{"formula": "pristine Cu(111)", "case": "reaction EtI → C2H4I* + H* (by C-H scission; EtI = iodoethane), cell footprint 0.88 nm², gas pressure set to 10 Pa", "xc": "transition-state theory on optB88-vdW//r²SCAN+rVV10", "remark": "r2SCAN+rVV10 missed its lab check on sticking probabilities; a lower path may exist; assumes that the H is carried off; with estimated vibrations", "log10(net TOF / s⁻¹) at 150 °C, without competing reactions": -8.9, "log10(net TOF / s⁻¹) at 250 °C, without competing reactions": -6.9, "log10(net TOF / s⁻¹) at 350 °C, without competing reactions": -5.5, "log10(net TOF / s⁻¹) at 450 °C, without competing reactions": -4.4}
{"formula": "amorphous Si3N4 with 4.3 NH2 and 4.3 NH per nm²", "case": "reaction N-H* + Ru(EtCp)2 → N-Ru(EtCp)* + EtCpH (Ru(EtCp)2 = bis(ethylcyclopentadienyl)ruthenium) at a full inhibitor layer of acetic acid (bound by AcOH + NH2* → C2H3O2* + NH3; 4.3 per nm²), 1.16 nm² cell, gas at 10 Pa", "xc": "transition-state theory on HSE06-D3(BJ)//r²SCAN+rVV10", "remark": "not checked against measurements; a spectator ligand has slipped on or left its metal; its edge-sharing tetrahedra may be unusually reactive; one patch of a glass that a learned potential made; the slab has a lower form; with estimated vibrations", "log10(net TOF / s⁻¹) at 150 °C, without competing reactions": -31.1, "log10(net TOF / s⁻¹) at 250 °C, without competing reactions": -25.5, "log10(net TOF / s⁻¹) at 350 °C, without competing reactions": -21.6}